Calculated properties

Crystal, Space group, System, Functional, Remark, Result
substitutional Cl at the O site in low-density amorphous InGaZnO4 (ρ = 5.53 g/cm³), -, "on a host O site, original nearest neighbours Ga (1.81 Å), Ga (1.90 Å) and In (2.14 Å)", HSE06 (relaxed in HSE06), a learned potential made the glass; not checked against measurements; one site in one model, "incorporation energy of ½Cl2 into the O vacancy (initial charge 0, final charge +1, Fermi energy at the CBM, negative if exothermic) -1.64 eV; incorporation energy of ½Cl2 into the O vacancy (initial charge +2, final charge +1, Fermi energy at the CBM, negative if exothermic) -1.41 eV"
wurtzite GaN with Sr on 8.33% of the cation sites and Hf on 8.33% of the cation sites, -, "stress-free, one quasi-random Ga40Sr4Hf4N48 cell", r2SCAN+rVV10, -, average Bader charge of Ga 1.64 e; average Bader charge of Sr 1.45 e; average Bader charge of Hf 2.35 e; average Bader charge of N -1.68 e
an O vacancy holding one H in amorphous In-Y oxide (In:Y = 5:1), -, mean over sites, HSE06, "a learned potential made the glass; not checked against measurements; leaves out levels buried in the valence band, so may be too shallow; some of its traps are shallow in r2SCAN, and may ionise in a larger cell", "occupied defect Kohn–Sham eigenvalue relative to the CBM, charge -1 -0.60 eV"
RuAl, Pm-3m, "Be migration by the vacancy mechanism, on Ru's site, paired with a vacancy of Ru", optB86b-vdW on r2SCAN geometries, not checked against measurements; an upper bound; activation energies built on it missed their lab check, migration barrier in all three dimensions 2.30 eV; energy of the highest solute–vacancy exchange transition state above the lowest-energy solute–vacancy pair 1.95 eV
the reaction N2* → 2 N* on Pt(111), -, -, r2SCAN+rVV10//rev-vdW-DF2, the same calculation in rev-vdW-DF2 missed its lab check, Ea from the adsorbed reactant 3.14 eV; apparent activation energy relative to the gas-phase reactant 2.68 eV
"bare CoSi2(111), ending in a Si-Co-Si trilayer", -, "ordered monolayer of the thiol C10H5F17S (R-SH → RS* + ½ H2, R = 1H,1H,2H,2H-perfluorodecyl)", rev-vdW-DF2, "not checked against measurements; a small difference, which magnifies errors", reaction energy per additional molecule as coverage goes from 2.34 to 2.73 nm⁻² (negative if favourable) -2.1 eV; reaction energy per additional molecule as coverage goes from 2.73 to 3.28 nm⁻² (negative if favourable) -1.6 eV
molybdenum sulfide (MoS2), -, "Mo PKA, 2H phase, PKA bonded to 6 S atoms, 150-atom cell at 0 K, r2SCAN+rVV10 lattice constants, PKA launched ~3° off [-1010] and 38° from the vector to a bonded neighbour, aimed 1.5 Å wide of the S atom 1.9 Å in front", r2SCAN molecular dynamics, -, max. PKA displacement (E_PKA = 35.7 eV) 3.03 Å; max. PKA displacement (E_PKA = 39.1 eV) 4.11 Å; max. PKA displacement (E_PKA = 42.8 eV) 3.87 Å; max. PKA displacement (E_PKA = 46.9 eV) 4.09 Å; max. PKA displacement (E_PKA = 51.4 eV) 4.05 Å
the aqueous equilibrium [Fe(H2O)6]³⁺ + C4H5NO4²⁻ ⇌ [Fe(C4H5NO4)(H2O)3]⁺ + 3 H2O, -, "ligand, in any protonation state: iminodiacetate", r2SCAN-D4/SMD//B3LYP-D4 with 12 explicit outer waters, the same calculation in ωB97M-V/SMD missed its lab check; the method's mean absolute error on like measurements is 2.9 log units; a structure keeps a stray imaginary mode, log K for binding at 25 °C 20.1
gaseous MoCl5(hmds), -, name: (bis(trimethylsilyl)amido)pentachloromolybdenum, ωB97M-V//ωB97X-D3(BJ), -, "E(anion, optimized) − E(anion, neutral geometry) -0.57 eV"
amorphous In2O3, -, "O atom (bonded to 3 In; 3.56 Å from the defect) at an O vacancy with one H 2.5 Å away (charge -1; as H on metal; the missing O was bonded to 3 In; the metals nearest to the vacant site are In at 1.7 Å, In at 2.0 Å, In at 2.5 Å, In at 3.3 Å and In at 4.0 Å)", LAK on r2SCAN geometries, "such values missed their lab check; a learned potential made the glass; it may ionize in a larger cell; metals trap two of the electrons, and in HSE06 such forms are almost never as stable as charge +1", nuclear quadrupole coupling constant C_Q of ¹⁷O 4.79 MHz
cubic Y2O3, -, "Al-Al pair (Al_Y–Al_Y), charge +1, spin 1/2, on the Y site with 6 O at a mean 2.28 Å and the Y site with 6 O at a mean 2.28 Å, about C1 symmetry, nucleus: Y with 6 O at 2.24 to 2.34 Å, 3.83 Å from the atom with the most spin", r2SCAN on HSE06 geometries, "a lower, rearranged state exists", spin density integrated over the atom's Voronoi cell -0.001 electrons
bilayer of GaSe-type GaInS2 (S-In-Ga-S from the bottom) on SnS2 in AbC BccB stacking, -, "sites labeled bottom to top, uppercase for anions and lowercase for cations, strained to the same lattice parameter", HSE06-D3(BJ) on r2SCAN+rVV10 geometries, "not checked against measurements; sensitive to the layer spacing, which this method didn't relax", energy relative to AbC AbbA stacking 0.24 meV per unit cell